At the r2SCAN level, a (20$\bar{2}$1) slab of RhSi (#194) (remark: perhaps lowered by a distortion) shows a specific surface energy of 1.23 J m-2.
At the r2SCAN level, Th$_3$ScAl$_8$ (#191) shows a formation energy per atom of -0.43 eV atom⁻¹.
According to r2SCAN, NaBiTe$_2$ (#166) has a modulus of elasticity in shear of 18 GPa and a modulus of elasticity in tension of 45 GPa.
At the r2SCAN+D4 level, SbAsSeS$_2$ (#62) shows a modulus of elasticity in shear of 12 GPa and a modulus of elasticity in tension of 32 GPa.